Calculated properties

Q: What does DD-RSH-CAM give for N replacing Se (N_Se) in orthorhombic germanium selenide?
A: The distance between N and its nearest neighbor Ge in the +1 charge state is 1.77 Å, the off-center displacement of N (charge state +1) is 0.53 Å, the distance between N and its nearest neighbor Ge in the 0 charge state is 1.86 Å, the off-center displacement of N (charge state 0) is 0.53 Å, the distance between N and its nearest neighbor Ge in the -1 charge state is 1.90 Å and the off-center displacement of N (charge state -1) is 0.51 Å.

Q: What does DD-RSH-CAM give for the N interstitial (N_i) in α-germanium telluride?
A: The distance between N and its nearest neighbor Ge in the -1 charge state is 1.90 Å and the distance between N and its nearest neighbor Ge in the -3 charge state is 1.96 Å.